Computed values

At the r²SCAN level, a neutral missing Ni atom in Ga3Ni2 (P3m1) shows a change in total supercell magnetisation on introducing a vacancy of 0.00 μ_B. According to r²SCAN, a neutral missing O atom in PaAgO3 (R-3c) has a change in total supercell magnetisation on introducing a vacancy of 0.00 μ_B. According to r²SCAN+rVV10, a neutral missing Bi atom in BiNaS2 (C2/c) has a change in total supercell magnetisation on introducing a vacancy of 1 μ_B. According to r²SCAN, a neutral missing N atom in MoZrN2 (Pnma) has a change in total supercell magnetisation on introducing a vacancy of 0.00 μ_B.